DFT results

According to PBEsol, interstitial O at the asymmetric 64° grain boundary (8 -9 1 12)/(3 2 -5 -18) in hcp Ru (site ranked 82 of 159 from the most stable by a learned potential, 0.8 solute atoms per nm²) (remark: not checked against measurements) has a segregation energy from its most stable site in bulk Ru (negative if bound) of -1.13 eV.